First-principles data

crystal, case, method, remark, ¹¹⁵In quadrupolar coupling constant C_Q [MHz], asymmetry ηQ of the quadrupole coupling tensor
low-density non-crystalline InGaZnO₄ (mass density 4.75 g/cm³), "In atom (bonded to 5 O; 3.35 Å from the defect) at an O vacancy (charge +2; the missing O was bonded to 1 In, 1 Ga and 1 Zn; nearest metals Ga at 2.1 Å, In at 2.5 Å, Zn at 2.5 Å, In at 3.3 Å and Ga at 3.4 Å)", r2SCAN, "such values missed their lab check, which had only other elements; a learned potential made the glass", -140, 0.46